defect chalcopyrite CdAl2Te4 by DFT-r2SCAN -> atomic volume 33.0 Å³ per atom